Computed values

At the mBEEF level, tetragonal Co2Fe6NiPt in P4mm, tetragonal (remark: doubtful: it includes the strain energy of another functional's geometry) shows a formation energy per atom of -0.2 eV atom⁻¹. According to LDA, La2CoIn8 in P4/mmm (remark: doubtful: it includes the strain energy of another functional's geometry) has a formation energy per atom of -0.4 eV atom⁻¹. At the HSE06 level, rhombohedral Co9HfZr2 in R-3m, rhombohedral (remark: doubtful: it includes the strain energy of another functional's geometry) shows a formation energy per atom of 0.4 eV atom⁻¹. At the AM05 level, tetragonal Cl4HNa5 in I4/mmm, tetragonal (remark: doubtful: it includes the strain energy of another functional's geometry) shows a formation energy per atom of -1.4 eV atom⁻¹. At the MS-PBEl level, monoclinic Al3InN3P in Cm, monoclinic shows a formation energy per atom of -0.6 eV atom⁻¹. At the r²SCAN level, cubic Re4TaTi in F-43m, cubic shows a formation energy per atom of -0.2 eV atom⁻¹. At the optB88-vdW level, tetragonal AgAlSnTe4 in I-4, tetragonal (remark: doubtful: it includes the strain energy of another functional's geometry) shows a formation energy per atom of -0.3 eV atom⁻¹. At the PBEsol level, monoclinic AgAu in P21/m, monoclinic shows a formation energy per atom of -0.1 eV atom⁻¹. Measurements on Ag0.5Au0.5 (alloy, Fm-3m) find a formation enthalpy of -0.95 kcal/mol (solid solution). At the SCAN level, cubic AgAlIrTa in F-43m, cubic (remark: doubtful: it includes the strain energy of another functional's geometry) shows a formation energy per atom of -0.4 eV atom⁻¹. At the r²SCAN level, Hf4Mn2Fe3Co3 in R-3m (remark: doubtful: it includes the strain energy of another functional's geometry) shows a formation energy per atom of -0.2 eV atom⁻¹. At the LAK level, tetragonal Al4CoNi2Ta in P4/mmm, tetragonal (remark: doubtful: it includes the strain energy of another functional's geometry) shows a formation energy per atom of -0.4 eV atom⁻¹. At the SevenNet-0 (machine-learned potential) level, orthorhombic Al2Cu4NiTi in Pmmm, orthorhombic (remark: doubtful: it relaxed to a cell whose proportions differ from the given one's by over 8%) shows a formation energy per atom of -0.3 eV atom⁻¹. At the LDA level, monoclinic Ca2O7Sb2 in P21, monoclinic (remark: doubtful: it includes the strain energy of another functional's geometry) shows a formation energy per atom of -2.4 eV atom⁻¹. At the r²SCAN level, rhombohedral Hg2Mg2PbTe5 in R3m, rhombohedral shows a formation energy per atom of -0.5 eV atom⁻¹. According to r²SCAN, orthorhombic CdSe2Zn in Pmc21, orthorhombic has a formation energy per atom of -0.8 eV atom⁻¹. According to MS0, 3R-CuFeO2 (remark: doubtful: it includes the strain energy of another functional's geometry) has a formation energy per atom of -1.1 eV atom⁻¹. When it is measured, the formation enthalpy is -512.9 kJ/mol (298 K). According to PBEsol, SrHgF4 in Cmcm has a formation energy per atom of -2.6 eV atom⁻¹. At the PBEsol level, rhombohedral Al3BGa3Sb7 in R3m, rhombohedral shows a formation energy per atom of 0.0 eV atom⁻¹. At the r²SCAN level, orthorhombic Br3CuFr4 in Cmmm, orthorhombic shows a formation energy per atom of -1.4 eV atom⁻¹. At the PBEsol level, Ca3Cd2AsP3 in Cm shows a formation energy per atom of -0.8 eV atom⁻¹. According to LDA, cubic ClLi6O5P in F-43m, cubic has a formation energy per atom of -2.4 eV atom⁻¹. At the optB88-vdW level, hexagonal Bi2Mn6P in P-62m, hexagonal (FM spin arrangement) (remark: doubtful: it includes the strain energy of another functional's geometry) shows a formation energy per atom of 0.2 eV atom⁻¹. According to WC, orthorhombic GaIn3S2Te2 in F222, orthorhombic has a formation energy per atom of -0.3 eV atom⁻¹. According to r²SCAN, orthorhombic Br4Cs2I2Ti in Immm, orthorhombic has a formation energy per atom of -1.8 eV atom⁻¹.